First-principles data

Within GFN1-xTB (tight binding), a neutral Ge-on-Si antisite (site 1 of 2) in Ge$_3$Si$_2$C$_3$ [#156] (cell size N$_{atoms}$ = 32) is found to have a density of states within about 0.4 eV of the Fermi level of 0.130 states/eV per atom.

Within Stillinger-Weber (force field), Cd$_4$S$_3$Te [#25] is found to have a volume of 26.9 Å³ per atom.

Within DFT-PBEsol, substitutional Pb on the Ge site (next to 2 Ge, 2 Ni and 4 Pd) in NiPdGeSi [#6] (1-in-8 replacement) is found to have a density of states within about 0.4 eV of the Fermi level of 0.301 states/eV per atom.

PbSn$_3$Se$_3$S [#123] was studied in DFT-r2SCAN, where its energy of formation equals -0.46 eV per atom.

The (0001) surface plane of SnFe$_3$ [#194] (6.4 Å slab) was studied in DFT-PBE (remark: doubtful: it includes the strain energy of another functional's geometry), where its surface energy equals 1.33 J/m².

NiCo$_2$Si$_6$ [#164] was studied in DFT-PBEsol, where its density of states within about 0.4 eV of the Fermi level equals 0.225 states/eV per atom.

A neutral W-on-Mo antisite in a sheet of MoWS$_4$ (cell size N$_{atoms}$ = 36) was studied in GFN1-xTB (tight binding), where its theoretical widest gap near the Fermi level equals 1.688 eV and its theoretical gap between filled and empty levels equals 1.688 eV.

The (110) surface plane of Ta [#229] (13.9 Å slab) was studied in DFT-PBEsol, where its density of states within about 0.2 eV of the Fermi level equals 1.264 states/eV per atom.

Within MACE-MPA-0 (machine-learned potential), Sn$_2$SiGeO$_8$ [#6] is found to have an energy of formation of -1.96 eV per atom.

A neutral missing La atom in LaCsS$_2$ [#166] (+2% biaxial epitaxial strain on (0001) (ordered-phase indexing), 28-atom simulation cell) was studied in PBE+D3(BJ), where its net spin moment of the cell equals 2.999 μB and its largest spin moment on one atom equals 0.381 μB.

Within DFT-r2SCAN, substitutional Pb on the In site (next to 1 As, 2 P and 1 Sb) in In$_6$P$_4$SbAs [#3] (1-in-12 replacement) is found to have a lattice constant a of 6.086 Å, a lattice constant b of 6.084 Å, a lattice constant c of 9.587 Å, a mean distance from the doped site to its 4 nearest neighbours of 2.786 Å and a change in volume per atom of 1.852 %.

Within DFT (LDA), the (0001) surface plane of 4H-Ge [#194] (H-terminated 19.7 Å slab) (remark: doubtful: it includes the strain energy of another functional's geometry) is found to have a surface energy relative to the bulk and H2 molecules of 0.214 J/m².